Formula & Symmetry & System & experiment & Method & Remark & Result \\
\hline
Co$_{5}$USi$_{3}$ & P4/mmm & - & - & PBEsol & - & lattice constant a 3.845 Å; lattice constant c 7.550 Å \\
CoRb$_{3}$H$_{6}$ (110) surface & Fm$\bar{3}$m & 6.0 Å thick film & - & r2SCAN & - & ionization potential 2.27 eV \\
MoW$_{2}$TaP$_{4}$ & P3m1 & B on the P site (next to 3 Mo and 3 W), 1 of 16 replaced & - & r2SCAN & - & density of states within about 0.4 eV of the Fermi level 0.387 states/eV per atom \\
InAu$_{2}$SbBi$_{2}$ (11$\bar{2}$0) surface & R3m & 9.4 Å thick film & - & HSE06 & doubtful: it includes the strain energy of another functional's geometry & surface energy 0.44 J/m2 \\
LaBiO3 & P21/c & - & - & PBEsol & - & lowest optical phonon at the zone centre (negative if imaginary) 59.40 cm⁻¹ \\
Sr2BiI & - & (11-20) film, about 10 Å thick (on the ordered crystal's own axes), with Sb for the outermost Bi & - & HSE03 & - & calculated band gap 1.32 eV \\
ordered W$_{0.5}$Mo$_{0.5}$S$_{1.5}$Se$_{0.5}$ & P$\bar{3}$m1 & P on the Se site, 1 of 6 replaced & - & r2SCAN+D3(BJ)-ATM & doubtful & net spin moment of the cell 0.245 μB; largest spin moment on one atom 0.046 μB \\
Nb$_{3}$S & C2 & Ta on the Nb site (4-fold site), 1 of 24 replaced & - & SOGGA & - & density of states within about 0.4 eV of the Fermi level 0.635 states/eV per atom \\
FeRuBa$_{2}$O$_{6}$ & Fm$\bar{3}$m & Ir on the Fe site, 1 of 4 replaced & - & vdW-DF-C09 & not the ground state & density of states within about 0.4 eV of the Fermi level 0.488 states/eV per atom; spin polarisation near the Fermi level 30.61 %; net spin moment of the cell 23.24 μB; largest spin moment on one atom 3.535 μB \\
Pd$_{2}$La$_{2}$SiAs & P$\bar{6}$m2 & - & - & PET-OMAD-S (machine-learned potential) & - & volume 21.7 Å³/atom \\
Cu$_{2}$Ni$_{3}$Co (11$\bar{2}$0) surface & P3m1 & 3.7 Å thick film & - & r2SCAN & - & work function 4.32 eV \\
wurtzite boron phosphide & - & Sn on the P site, 1 of 18 replaced & undoped BP (phase not stated): band gap 2.1 eV (indirect, approximate) & r2SCAN & - & calculated widest gap near the Fermi level 0.874 eV; calculated gap between filled and empty levels 0.000 eV \\